Crystal, Space group, System, Functional, ΔEf [eV]
Mg₂Ir₅GaB₂, "P4/mbm, No. 127", "Va_B× defect, B-rich", r2SCAN, 2.18